Within revPBE, CoCu [P-3m1] is found to have a D(E) averaged from about 0.2 eV below to about 0.2 eV above EF of 0.528 states/eV per atom, a mean carrier speed at the Fermi energy of 4.934 10⁵ m/s, a spin polarisation of the electronic states near the Fermi level of -40.07 % and a largest local spin magnetic moment μ_spin of 1.705 μB.
Within HSE06 hybrid DFT, HfSSe [P3m1] is found to have a calculated energy gap of 1.25 eV.